Computed values

BaCuTe3Y(130) in Cmcm / band alignment (HSE06, as a correction to r²SCAN+rVV10) (remark: about 1.0 eV less on a face of like energy) / HSE06 conduction band offset at the most stable surface relative to Si: 1.20 eV